{"formula": "V2FeS4", "sg": "No. 12", "xc": "r2SCAN", "formation energy per atom [eV atom⁻¹]": -0.96}
{"formula": "CaPd2Sb", "sg": "No. 62", "xc": "LDA", "density of states within about 0.4 eV of the Fermi energy [states/eV per atom]": 0.336}
{"formula": "inverse perovskite Ba3PbO", "case": "substitutional Sb impurity at the Pb site (Sb(Pb)), 1/7 substitution", "xc": "vdW-DF", "theoretical electronic gap between occupied and empty levels [eV]": 0.000}
{"formula": "RuIr3", "sg": "No. 123", "case": "(110) surface, film thickness 5.7 Å", "xc": "mBEEF", "workfunction [eV]": 5.41}